Computed values

Sr2TiSnO6 (No. 87), (001) in-plane biaxial strain of -2.4%
functional: DFT (PBE)
mean electron mass: 0.63 electron masses

TaWCo6 (No. 123)
functional: DFT (PBEsol)
volume: 11.4 Å³ per atom

NbPtS4, atomically thin sheet, isotropic in-plane strain of +2.4%
functional: DFT (PBE)
energy relative to the unstrained cell: 9.227 meV/atom
mean in-plane stress, positive in tension: 1.715 N/m

NaAg3I4 (P-43m), +1.5% biaxial strain in the (001) plane
functional: DFT (PBEsol)
density: 4.911 g/cm³
mean distance to the nearest neighbour: 2.839 Å
shortest distance from Na to its first shell of neighbours: 3.019 Å
longest distance from Na to its first shell of neighbours: 3.019 Å
strain normal to the (001) plane: -2.512 %

BaSrTiNbO6 (No. 216)
functional: DFT (PBEsol)
energy of formation: -3.15 eV per atom

Cd2HgSe3 (No. 119)
functional: DFT (PBEsol)
lowest optical phonon at the zone centre (negative if imaginary): 27.04 cm⁻¹

Nb2RuCu (No. 123)
functional: PET-OMat-S (machine-learned potential)
bulk modulus: 189 GPa

SnSSe, atomically thin sheet, isotropic in-plane strain of +1.2%
functional: DFT (PBE)
calculated smallest direct gap: 1.428 eV

CdZn4O5 (No. 8), (001) in-plane biaxial strain of -1.6%
functional: DFT (PBEsol)
longest distance from Zn to its first shell of neighbours: 1.982 Å
strain normal to the (001) plane: 2.235 %

LuYO3 (P3m1)
functional: SevenNet-l3i5 (machine-learned potential)
volume: 13.3 Å³ per atom

B1 InN, (001) in-plane biaxial strain of +1.5%
functional: GFN1-xTB (tight binding)
energy relative to the unstrained cell: 6.565 meV/atom
mean in-plane stress, positive in tension: 4.332 GPa

InBSb2 (No. 115), (100) in-plane biaxial strain of +2%
functional: DFT (PBEsol)
density of states within about 0.2 eV of the Fermi level: 0.199 states/eV per atom
mean Fermi velocity: 4.905 10⁵ m/s
energy relative to the unstrained cell: 5.784 meV/atom
mean in-plane stress, positive in tension: 1.748 GPa

Hf2V2CN3 (No. 12)
functional: DFT (PBE)
volume: 10.4 Å³ per atom

Sc2SeTe2, atomically thin sheet
functional: DFT (PBE)
mean electron mass: 0.56 electron masses

In3Na5O4 (No. 25), +0.5% [010] uniaxial strain
functional: DFT (PBE)
energy relative to the unstrained cell: 0.022 meV/atom
uniaxial stress, positive in tension: 0.162 GPa

Rb3Cl2Br (No. 187), -2.4% [0001] uniaxial strain
functional: HSE06@PBE
calculated band gap: 5.45 eV

Co2Ni3Cu2 (No. 8)
functional: EAM (force field)
shear modulus (Hill average): 72.41 GPa
Young's modulus (Hill average): 188.3 GPa
Poisson's ratio (Hill average): 0.300
longitudinal speed of sound in a polycrystal: 5.336 km/s
transverse speed of sound in a polycrystal: 2.852 km/s
elastic Debye temperature: 423.6 K

AgInSeS (No. 24), (010)-plane biaxial strain: +2%, cell clamped out of plane
functional: DFT (PBE)
energy relative to the unstrained cell: 6.214 meV/atom
mean in-plane stress, positive in tension: 1.814 GPa

Ga4TeSeS2, atomically thin sheet
functional: DFT (LDA)
hole mass (harmonic mean over directions): 0.209 m_e

In (No. 12)
functional: DFT (PBE)
density: 6.857 g/cm³
mean distance to the nearest neighbour: 3.208 Å
lattice constant a: 5.231 Å
lattice constant b: 3.715 Å
lattice constant c: 3.447 Å
β of the conventional cell: 123.9 °
experiment: In (face-centred tetragonal, I4/mmm): density = 7.3 g/cm³ (293 K)

Ti2HfCN2 (No. 139), -1.5% [001] uniaxial strain
functional: DFT (r2SCAN)
lattice constant a: 3.133 Å
lattice constant c: 12.80 Å
density: 8.310 g/cm³
mean distance to the nearest neighbour: 2.089 Å
shortest distance from Ti to its first shell of neighbours: 2.045 Å
longest distance from Ti to its first shell of neighbours: 2.215 Å

NbMoCu3Al3 (No. 6), +4.5% shear, axes [100] and [010]
functional: DFT (PBE)
mean distance to the nearest neighbour: 2.624 Å
shortest distance from Cu to its first shell of neighbours: 2.572 Å
longest distance from Cu to its first shell of neighbours: 2.941 Å

Sc2YN3 (No. 164)
functional: DFT (PBE)
energy of formation: -1.81 eV per atom

HfZr3C4 (No. 221), -1% [111] uniaxial strain
functional: DFT (r2SCAN)
lattice constant a: 4.684 Å
density: 8.083 g/cm³
mean distance to the nearest neighbour: 2.342 Å
shortest distance from Hf to its first shell of neighbours: 2.342 Å
longest distance from Hf to its first shell of neighbours: 2.342 Å
mean transverse strain: 0.212 %